At the r²SCAN+rVV10 level, a surface Al atom (bonded to 5 O, and to O of the adsorbate; 1.9 Å below the adsorbate-free surface's top heavy atom) beside intact adsorbed tBuOH on amorphous Al2O3 with 7.2 OH per nm² (coverage 0.90 per nm²) (remark: one small patch, and a learned potential made the glass; the surface is metastable, as it has a lower form) shows a min. Al-O bond distance of 1.83 Å, a largest bond length d(Al–O) of 2.10 Å and a surface–adsorbate Al–O bond length of 1.99 Å.